Calculated properties

RaGe2Br6 in P4/mmm, tetragonal; r²SCAN+rVV10 with independent particles and r²SCAN+rVV10's gap; independent-particle electronic dielectric constant 6.79; polarization-dependent absorption edge shift 0.49 eV
ordered AuBr0.5Cl0.5 in Pmma, orthorhombic, gap: HSE06, wavelength: 589, thickness: 500; r²SCAN+rVV10 with independent particles and HSE06's gap; independent-particle electronic dielectric constant 5.53